Computed values

formula, symmetry, case, theory, remark, result
tetragonal Al5CuCo4, P4/mmm, -, HSE, -, calculated band gap 0.0 eV
monoclinic NiCoZr2, P2_1/m, -, GGA-PBEsol, -, lowest optical phonon at the zone centre (negative if imaginary) 91.88 cm⁻¹
monoclinic CuFrCl3, C2/c, -, SOGGA, -, largest spin moment on one atom 0.503 μB
Ca2Ru2BC, P4mm, -, r²SCAN, -, volume 20 Å³ per atom
tetragonal InZr2ScN, P4/mmm, "O_i (q = 0) defect, 30-atom cell", LDA, -, density of states within about 0.4 eV of the Fermi level 0.618 states/eV per atom
trigonal tantalum diboride, P-3m1, "Ni_Ta defect, 1 in 18", r2SCAN+rVV10, -, density of states within about 0.4 eV of the Fermi level 0.260 states/eV per atom
tetragonal SnCd3Se4, I-42m, -, PET-OMat-S (machine-learned potential), doubtful: the cell is unstable against strain in DFT, elastic constant C11 48.59 GPa; elastic constant C12 36.89 GPa; elastic constant C13 36.13 GPa; elastic constant C33 47.91 GPa; elastic constant C44 -2.07 GPa
HgSb2, -, "slab cut parallel to the (110) plane, about 10 Å thick, with Bi for the outermost Sb", GGA-PBEsol, -, mean distance to the nearest neighbour 2.924 Å; height between the outermost atoms 8.356 Å; distance from a replaced site to the nearest atom of the rest of the film 2.968 Å
MnRhCoZn, F-43m, "(110) surface, 8.2 Å film", GAM, doubtful: it includes the strain energy of another functional's geometry, surface energy 1.6 J/m²
tetragonal zirconium monosulfide, I4_1md, "Sn_Zr defect, 1 in 18", r²SCAN, -, substitution energy 4.2 eV
Ir3Rh2, I4/mmm, "Co substituting for Rh, 1 in 10", r²SCAN, -, density of states within about 0.4 eV of the Fermi level 1.052 states/eV per atom; spin polarisation near the Fermi level 0.49 %; largest spin moment on one atom 2.087 μB
CaLa4Ag5, P4/mmm, "(110) surface, 5.2 Å film", BLYP, -, work function 1.7 eV
hexagonal Ag7Pd2, P-62m, "Cd_Ag defect (13-fold site), 1 in 21", SOGGA, doubtful: it includes the strain energy of another functional's geometry, substitution energy -0.5 eV
(101)-oriented tetragonal ZrSc4Mg surface, P4/mmm, 12.4 Å film, rVV10, -, work function 3.5 eV
Sn6Pd4La, -, "slab cut parallel to the (001) plane, about 10 Å thick (on the ordered crystal's own axes), with Pb for the outermost Sn", HSE, -, work function 4.1 eV
orthorhombic Ga2IrHf5, Fmmm, "V_Ga (q = 0) defect, 32-atom cell", HISS, -, density of states within about 0.4 eV of the Fermi level 0.705 states/eV per atom
orthorhombic Sn2Ir2Ba, Cmme, "Al_Sn defect (4-fold site), 1 in 12", HSE, -, substitution energy -0.4 eV
cubic Re7U4Si6, Im-3m, "Si_i (q = 0) defect, 34-atom cell", GGA-PBEsol, -, density of states within about 0.4 eV of the Fermi level 0.896 states/eV per atom
monoclinic Cr2GaRbO8, C2/m, "Sr_Rb defect, 1 in 4", GGA-PBEsol, -, net spin moment of the cell 1 μB; largest spin moment on one atom 0.185 μB
MgZnS2, Pmc21, "(010) surface, 20.3 Å film", r²SCAN, -, electron affinity 3.1 eV
AgBSe2, -, "V_Ag (q = 0) defect in a sheet, 32-atom cell, from the pure elements", r²SCAN, doubtful: it includes the strain energy of another functional's geometry, defect formation energy 0.8 eV
(010)-oriented orthorhombic P4N6O surface, Pnnm, 6.9 Å film, HISS, -, calculated smallest direct gap 4.697 eV
monoclinic Zr2SeTe3, Pm, "isolated sheet, 2 layers", rev-vdW-DF2, -, work function 5.1 eV
Y2ScZr3N6, C2/m, "(010) surface, 9.8 Å film", GGA-PBEsol, -, surface energy 2.6 J/m²